Computed values

Within PBE+D3(BJ), WMoS4 in R3m ((0001) plane strained biaxially by +1%) is found to have a (0001) out-of-plane strain of -0.492 %.

A nanosheet of In6TeSSe4 (uniaxial strain εyy = +3.2%, y in-plane and ⊥ shortest lattice vector) was studied in PBE+rVV10L (remark: doubtful), where its electron affinity equals 4.5 eV.

Within EAM (force field), L12 PdCo3 is found to have a cell volume per atom of 12 Å3/atom.

Within MACE-MPA-0 (machine-learned potential), Sn5C4Ge in R3m (remark: doubtful: it includes the strain energy of another functional's geometry) is found to have an E_form of 0.7 eV/atom.